Simulation summary

gas-phase dissociative ionization e⁻ + BMe3(NHMe2) → BMe2(NHMe2) + CH3⁺ + 2 e⁻ | r2SCAN-D4//ωB97X-D3(BJ) (remark: not checked against measurements) | thermochemical threshold Eth(0 K): 13.85 eV